Calculated properties

r²SCAN+U run on tetragonal Co(VO)₂(PO₄)₂·4H₂O [No. 87] finished: bipolar energy splitting = 0.00 eV
r²SCAN+U run on rhombohedral CrVO₃ [No. 161] finished: bipolar energy splitting = 0.00 eV
r²SCAN+U run on orthorhombic CoFe₃Sc₂O₈ [No. 44] finished: bipolar energy splitting = 1.35 eV